| crystal | symmetry | case | theory | result |
|---|---|---|---|---|
| YScIn2N4 | Pmmm | +3% uniaxial strain along [001] | DFT (PBEsol) | lowest zone-center optical phonon frequency (negative if imaginary) 95.47 cm⁻¹ |
| SnGe | P6$_{3}$mc, no. 186 | uniaxially strained by -1.6% along [11$\bar{2}$0] | DFT (PBE) | lattice parameter a 4.386 Å; unit-cell parameter c 7.210 Å; volumetric mass density 5.346 g/cm³; nearest-neighbor distance averaged over all atoms 2.675 Å; distance from germanium to the closest atom in its first coordination shell 2.675 Å; longest Ge–neighbour distance in the first coordination sphere 2.696 Å |